Calculations on chalcopyrite CuGaSe2 (110) (slab thickness = 3.9 Å) with GGA-PBE yield an electron affinity of 3.67 eV. As measured, CuGaSe2 (I-42d) has an electron affinity of 4 eV.